Computed values

Mo$_2$Te$_3$Se in No. 156, conduction-band electrons by HSE06+SOC => Seebeck coefficient at 600 K (doping 1e+18 per cm³) -642 μV/K, Seebeck coefficient at 600 K (doping 1e+19 per cm³) -446 μV/K, Seebeck coefficient at 600 K (doping 1e+20 per cm³) -260 μV/K, Seebeck coefficient at 600 K (doping 1e+21 per cm³) -104 μV/K
Sn$_2$In$_2$CuAgS$_8$ in No. 44, temp. 300 K by r2SCAN => median free path (heat carriers) 34 nm, median speed (heat carriers) 2.2 km/s, median lifetime (heat carriers) 11 ps
MnRhAs in P-62m by r2SCAN => mean on site force constant (Mn) 73 N/m, mean on site force constant (Rh) 143 N/m, mean on site force constant (As) 177 N/m
chromium(III) sulphate in No. 148 by r2SCAN+U => nearest neighbours (S–O) 1.47 Å, nearest neighbours (Cr–O) 1.96 Å
disodium tetrasulfide in No. 122 by r2SCAN => static permittivity 8.2
zinc chromate(VI) in No. 63 by r2SCAN => mean phonon frequency (Zn) 163 cm-1, mean phonon frequency (Cr) 450 cm-1, mean phonon frequency (O) 451 cm-1
Pb$_3$AlF$_9$·H$_2$O in No. 2 by r2SCAN => highest polar longitudinal frequency 3510 cm-1
Cu2GaAlS4 in I-4, electrons by HSE06+SOC => highest power factor over relaxation time (with a coefficient of at least 100 microvolt per K, 600 K) 5.2 ×10¹⁰ W/(m K² s)